{"formula": "RhSi", "sg": "P213", "case": "B20 structure, in tension along [100], other stresses relaxed", "xc": "DFT-r2SCAN", "bond distance r_Rh–Si (bond with the largest elongation, ε_tensile = 5.4%) [angstrom]": 2.733, "bond distance r_Rh–Si (bond with the largest elongation, ε_tensile = 6.2%) [angstrom]": 2.796, "bond distance r_Rh–Si (bond with the largest elongation, ε_tensile = 7.5%) [angstrom]": 2.896}